When p-type carriers in orthorhombic LiSrAs in Pnma is calculated with HSE06 + spin-orbit coupling, the maximum PF/τ at 300 K is 4.1 ×10¹⁰ W/(m K² s), the maximum PF/τ at 600 K is 14 ×10¹⁰ W/(m K² s) and the maximum PF/τ at 900 K is 27 ×10¹⁰ W/(m K² s).

When n-type carriers in alpha-CaF₂ is calculated with HSE06 + spin-orbit coupling, the maximum PF/τ at 300 K is 3.1 ×10¹⁰ W/(m K² s), the maximum PF/τ at 600 K is 8.7 ×10¹⁰ W/(m K² s) and the maximum PF/τ at 900 K is 16 ×10¹⁰ W/(m K² s).

We ran r2SCAN + spin-orbit coupling on electrons in Ag4Hg3Sn2Se9 in P1 (remark: The undoped crystal's own electrons and holes change the coefficient by 10 μV/K or more up to 10¹⁸ per cm³ at 900 K, and the second set's often at heavier doping and lower temperature too. Those values hang on the gap, and on giving electrons and holes the same relaxation time. r2SCAN usually makes a gap too narrow. HSE06 gives these bands a gap of 0.95 eV) and found that its maximum PF/τ at 300 K is 1.5 ×10¹⁰ W/(m K² s), its maximum PF/τ at 600 K is 4.0 ×10¹⁰ W/(m K² s) and its maximum PF/τ at 900 K is 7.3 ×10¹⁰ W/(m K² s).

We ran HSE06 + spin-orbit coupling on n-type carriers in orthorhombic Mg₂AsN₃ in Cmc2₁ and found that its maximum PF/τ at 300 K is 2.2 ×10¹⁰ W/(m K² s), its maximum PF/τ at 600 K is 6.1 ×10¹⁰ W/(m K² s) and its maximum PF/τ at 900 K is 11 ×10¹⁰ W/(m K² s).